DFT results

[DFT (PBEsol)] Nb2Se3S, sheet (remark: doubtful: the cell and its end members may not have kept one structure): ΔE_mix vs. isostructural 2D NbS2 and 2D NbSe2 = -4.752 meV atom⁻¹